Computed values

Q: What does r2SCAN give for a pair made of a substitutional aluminum impurity at the hafnium site and a substitutional fluorine impurity at the oxygen site (AlHf–FO) in ordered Hf$_{0.5}$Zr$_{0.5}$O$_{2}$ in Pc, monoclinic (polar orthorhombic phase, Hf and Zr in alternate (001) planes, charge -2, on the O site with 2 Hf at 2.04 to 2.13 Å and 1 Zr at 2.17 Å) (remark: such values missed their lab check)?
A: The initial-state ΔE$_{B}$(O 1s) w.r.t. perfect crystal (one atom at r = 2.9 Å from defect center, higher-valued of 2 site types at this r) is -0.13 eV, the initial-state ΔBE(O 1s) vs. defect-free crystal (single atom at r = 3.2 Å from defect center) is -0.15 eV, the initial-state ΔBE(O 1s) vs. defect-free crystal (single atom at r = 3.3 Å from defect center) is -0.16 eV, the initial-state ΔBE(O 1s) vs. defect-free crystal (single atom at r = 3.5 Å from defect center) is -0.34 eV, the initial-state ΔBE(O 1s) vs. defect-free crystal (single atom at r = 3.6 Å from defect center) is -0.16 eV and the initial-state ΔBE(O 1s) vs. defect-free crystal (single atom at r = 3.7 Å from defect center) is 0.04 eV.